First-principles data

Cl-transfer step from adsorbed RuCl(CO)₂ to the Ru(0001) surface, RuCl(CO)₂* → Ru(CO)₂* + Cl*; optB88-vdW//rev-vdW-DF2 (remark: this method puts whole depositions too far uphill); energy of reaction with all species adsorbed separately: -0.36 eV
clean (110) facet of W, reaction WCl5 → WCl4* + Cl* at a full inhibitor layer of butanethiol (bound by BuSH → C4H9* + S* + ½ H2; 2.7 per nm²), 1.48 nm² cell; r²SCAN+rVV10 (remark: not checked against measurements; the inhibitors move aside, over an unknown barrier); ΔE_rxn (separated reactants → adsorbed products): -2.60 eV
β-Si₃N₄(0001) with a mixed termination of 6.0 NH₂ nm⁻² and 6.0 NH nm⁻², etch step (*N)2SiF2 + HF(g) + iPrOH(g) → (*N)SiF3 + *NH + CH3(CH(CH3)(OH))(g) (HF breaking the Si-N back bond, with iPrOH as the proton's relay; once the site has reacted with 1 HF; the site also has a dative bond to *NH2), 1.50 nm² cell; RPBE//r²SCAN+rVV10 (remark: not checked against measurements; other bonds change too); overall reaction energy at the best site identified (reactants and products both separated): -1.34 eV
Al(CH₃)₂* → Al(CH₃)* + CH₃* on Cu(111); RPBE//rev-vdW-DF2 (remark: this method puts whole depositions too far uphill); energy of reaction with all species adsorbed separately: 0.44 eV
amorphous SiO₂ surface bearing 4.1 OH groups per nm², reaction [C5H9O2]* + HfCp(NMe2)3 → NMe2* + [C5H9O2]Hf(C5H5)(NMe2)2 (HfCp(NMe2)3 = (cyclopentadienyl)tris(dimethylamido)hafnium) at a full inhibitor layer of pivalic acid (bound by tBuCOOH + OH* → C5H9O2* + H2O; 2.8 per nm²), less one molecule per cell,, 1.45 nm² cell; HSE06-D3(BJ)//r²SCAN+rVV10 (remark: not checked against measurements; one patch of a glass that a learned potential made; the slab has a lower form); ΔE_rxn (separated reactants → adsorbed products): -1.64 eV; reaction energy from the separated reactants to the separated products: -0.53 eV
hydroxylated cubic bixbyite In₂O₃(111) with 3.4 bridging OH groups per nm², reaction O-H* + O-Sn(NMe2)3* → (O)2Sn(NMe2)2* + HNMe2 (later ligand exchange; following O-H* + Sn(NMe2)4 → O-Sn(NMe2)3* + HNMe2; the grafted Sn is bonded to one O of the surface), 1.78 nm² cell; RPBE//r²SCAN+rVV10 (remark: not checked against measurements); E_rxn to the isolated products, best site sampled: 0.89 eV; reaction energy with products still adsorbed: 0.63 eV
dissociation of adsorbed CH₃N into adsorbed CH₃ and N on the Al/Rh-terminated RhAl(110) surface; r²SCAN+rVV10//rev-vdW-DF2 (remark: not checked against measurements); energy of reaction with all species adsorbed separately: 0.60 eV
reaction Co(iPr-amd)2* → Co(CH3CH(CH2)NC(CH3)NCH(CH3)CH3)(iPr-amd)* + H* on Al/Co-terminated CoAl(110), iPr-amd: N,N'-diisopropylacetamidinate; RPBE//rev-vdW-DF2 (remark: this method puts whole depositions too far uphill; the program warned about an electronic state; may be bound too weakly, as this method favours another spin); energy of reaction with all species adsorbed separately: -0.44 eV
the reaction CH2* → CH* + H* on Si-terminated C54-TiSi2(111); rev-vdW-DF2 (remark: not checked against measurements); energy of reaction with all species adsorbed separately: -0.03 eV
*CCHCHCHCHC → *CCHCHCHCC + *H on Ir(111) predosed with oxygen to 5.8 atoms nm⁻², 1.03 nm² cell; RPBE//rev-vdW-DF2 (remark: not checked against measurements); energy of reaction with all species adsorbed separately: 0.59 eV
NH₂/NH₃-terminated AlN(0001), with NH₂ on 3/4 and NH₃ on 1/4 of the topmost Al atoms, reaction N-H* + HfCpCl3 → N-HfCl3* + CpH (HfCpCl3 = trichloro(cyclopentadienyl)hafnium), 1.00 nm² cell; optB88-vdW//r²SCAN+rVV10 (remark: not checked against measurements; the polar slab has an unscreened field); ΔE_rxn (separated reactants → adsorbed products): -1.19 eV; reaction energy from the separated reactants to the separated products: -0.74 eV; desorption energy of the gaseous by-product: 0.44 eV
a-WO₃ with 4.1 OH/nm² (W native oxide model), reaction BuPO3H2 → PC4H11O3(H)* (in which the surface's O-H bond parts, with what it took from the surface in brackets; BuPO3H2 = butylphosphonic acid), 1.46 nm² cell; rev-vdW-DF2//r²SCAN+rVV10 (remark: not checked against measurements; one patch of a glass that a learned potential made); ΔE_rxn (separated reactants → adsorbed products): -1.57 eV
fluorinated (110) facet of rutile-phase TiO₂ bearing 5.2 terminally bonded and 5.2 bridge-bonded fluorine atoms per nm², etch step *TiF2 + *O + HF(g) + HF(g) → *TiF2-F + *O-H + HF(g) (HF splitting its H-F bond over TiF2 and O, with a second HF as the proton's relay), at a site where one Ti atom starts bonded to O at 1.86, O at 1.90, O at 1.90, O at 2.02, F at 1.97, F at 1.97 Å, 1.15 nm² cell; r²SCAN+rVV10 (remark: not checked against measurements; other bonds change too; sensitive to the slab's thickness; the surface is metastable, as it has a lower form); ΔE (separated reactants → separated products, best site): -1.07 eV
splitting of an AlI adsorbate into aluminum and iodine adatoms on the Al₃Ta(110) face terminated by its aluminum layer; rev-vdW-DF2 (remark: this method puts whole depositions too far uphill; the surface itself rearranges); energy of reaction with all species adsorbed separately: -0.32 eV
the reaction CHCNH2* → CCNH2* + H* on Ni/Si-terminated NiSi(111); RPBE//rev-vdW-DF2 (remark: not checked against measurements); energy of reaction with all species adsorbed separately: 0.52 eV
reaction H2O* + Cl* → HCl* + OH* on Mo/Si-terminated tetragonal MoSi2(110); rev-vdW-DF2 (remark: not checked against measurements); energy of reaction with all species adsorbed separately: 0.80 eV
reaction Rh(acac)(CO)2* → Rh(acac)(CO)* + CO* on Rh(111), acac: acetylacetonate; r²SCAN+rVV10//rev-vdW-DF2 (remark: this method puts whole depositions too far uphill; the slab's lower magnetic state isn't used); energy of reaction with all species adsorbed separately: -0.10 eV
the reaction CHCHCHCC* → CHCHCH* + C2* on Ni-terminated δ-Ni2Si(100) (axes b < a < c); optB88-vdW//rev-vdW-DF2 (remark: not checked against measurements); energy of reaction with all species adsorbed separately: 0.40 eV
the reaction P2* → 2 P* on Al-terminated γ-TiAl(110); rev-vdW-DF2 (remark: not checked against measurements); energy of reaction with all species adsorbed separately: 0.13 eV
reaction Ni(Me-amd)* → Ni(CH3NC(CH3)NCH2)* + H* on Al/Ni-terminated NiAl(110), Me-amd: N,N'-dimethylacetamidinate; rev-vdW-DF2 (remark: this method puts whole depositions too far uphill); energy of reaction with all species adsorbed separately: 0.41 eV
IrCl(CO)₃* → IrCl(CO)₂* + CO* over the Si-terminated (011) facet of IrSi (b < a < c); r²SCAN+rVV10//rev-vdW-DF2 (remark: this method puts whole depositions too far uphill); energy of reaction with all species adsorbed separately: -0.60 eV
the reaction NH3* + O* → NH2* + OH* on Ni(111); r²SCAN+rVV10//rev-vdW-DF2 (remark: not checked against measurements); energy of reaction with all species adsorbed separately: -0.02 eV
amorphous SiO₂ with one OH group per six Si atoms (Si₃₆O₇₅H₆ model), reaction Si-OH + H2O → Si-OH + H2O of one molecule with one Si-OH bond, at one 1.62 Å bond picked for a low transition state, with the attacked Si bonded to 4 O, and the leaving O to 1 H and 1 Si at an angle of 114° to the bond; r²SCAN+rVV10 (remark: this method missed its lab check on reaction energies; the glass is a bond-switching model; an exchange, so it measures only a rearrangement of the glass); net reaction energy (zero at infinitely separated molecule and glass, byproduct evolved as free gas, exothermic negative): -0.05 eV
clean (110) facet of Mo, reaction Hf(OtBu)4 → C16H35HfO4* + H* (by C-H scission; Hf(OtBu)4 = tetrakis(tert-butoxo)hafnium), 1.54 nm² cell; RPBE//r²SCAN+rVV10 (remark: not checked against measurements); ΔE_rxn (separated reactants → adsorbed products): 1.20 eV